DFT results

Task: estimate the rev-vdW-DF2 result for the reaction Ru(acac)2(CO)2* → Ru(acac)2(CO)* + CO* on Ru(0001) precovered with 1.9 acac per nm² (1.59 nm² cell, acac: acetylacetonate) (remark: this method missed its lab check on clean surfaces' barriers; the saddle has no imaginary mode on a rigid slab; it binds differently on the clean surface).
Answer: change in transition-state energy from the clean surface, with both energies relative to the gas 1.16 eV

Task: estimate the rev-vdW-DF2 result for the reaction MoCp(CO)2(NO)* → MoCp(CO)(NO)* + CO* on Mo(110) precovered with 1.7 (Cp) per nm² (1.75 nm² cell) (remark: this method missed its lab check on clean surfaces' barriers; the clean surface's value is doubtful).
Answer: change in transition-state energy from the clean surface, with both energies relative to the gas -0.22 eV

Q: What does rev-vdW-DF2 give for the reaction RhCp(CO)2* → Rh(CO)2* + (Cp)* on Rh(111) precovered with 10.2 O per nm² (1.57 nm² cell) (remark: this method missed its lab check on clean surfaces' barriers; the barrier may be far too high, as the path may not begin at the reactant's lowest pose; DFT didn't follow the whole path; the clean surface's value is doubtful; it binds differently on the clean surface)?
A: The change in transition-state energy from the clean surface, with both energies relative to the gas is 3.06 eV.